Simulation summary

According to r²SCAN, Cs2RhF6 (P-3m1) has an elastic constant C44 of 11.49 GPa, a largest spin moment on one atom of 0.654 μB, a Poisson's ratio (Hill average) of 0.310, a longitudinal speed of sound in a polycrystal of 2.870 km/s, a transverse speed of sound in a polycrystal of 1.507 km/s and an elastic Debye temperature of 189.6 K.
According to PET-OMAD-S (machine-learned potential), Mo6InSi (P4/mmm) has an elastic constant C44 of 92.15 GPa, a Poisson's ratio (Hill average) of 0.407, a longitudinal speed of sound in a polycrystal of 5.370 km/s, a transverse speed of sound in a polycrystal of 2.128 km/s and an elastic Debye temperature of 288.5 K.
At the PET-MAD-S 1.6 (machine-learned potential) level, K2ScAlF4Cl4 (I4/mmm) shows an elastic constant C44 of 14.35 GPa, a Poisson's ratio (Hill average) of 0.289, a longitudinal speed of sound in a polycrystal of 5.812 km/s, a transverse speed of sound in a polycrystal of 3.164 km/s and an elastic Debye temperature of 385.4 K.
At the PET-OMat-S (machine-learned potential) level, Ti2MnIr2PdMg2 (P-4m2) shows an elastic constant C44 of 80.84 GPa, a Poisson's ratio (Hill average) of 0.288, a longitudinal speed of sound in a polycrystal of 4.574 km/s, a transverse speed of sound in a polycrystal of 2.494 km/s and an elastic Debye temperature of 336.5 K.